In4SeS3 [Pm] / HSE03 (remark: doubtful: the k-points may have missed a band edge, or a crossing of bands) / calculated band gap 1.4 eV
zinc-blende GaN [F-43m], +2.4% biaxial strain in the (001) plane, other dimensions held / DFT-PBEsol / calculated band gap 1.4 eV; vs measured: unstrained GaN (zincblende, F-43m): band gap = 3.23 eV (direct, modulated photoreflectance)
KNO3 [R3m], +3% uniaxial strain along [1-100] / GW (G₀W₀@LDA) / calculated band gap 7.2 eV
Y<sub>4</sub>AlGaN<sub>6</sub> [Cm], lattice parameters set to In<sub>4</sub>AlGaN<sub>6</sub> values / DFT-r2SCAN / calculated band gap 2.2 eV
famatinite Ga<sub>3</sub>AlAs<sub>4</sub>, [100] axis strained uniaxially by +3% / PBEsol+D3 / calculated band gap 0.7 eV; vs measured: Ga0.75Al0.25As (alloy, F-43m): band gap = 1.81 eV (film, 300 K, direct, reflectivity)
rock salt ScN [Fm-3m], ε<sub>biax</sub> = -2.25% in the (001) plane, all other strains zero / WC / calculated band gap 0.0 eV; vs measured: unstrained ScN (Fm-3m): band gap = 0.9 eV
CsSbO2 [C2/c] / HSE06@PBE / calculated band gap 3.4 eV
Cu2S [P43212], -0.5% uniaxial strain along [110] / PBE0 / calculated band gap 2.4 eV; vs measured: unstrained Cu2S (phase not stated): band gap = 1.16 eV